Calculated properties

LaTlS2 in R3m
functional: r²SCAN
E_form: -1.7 eV/atom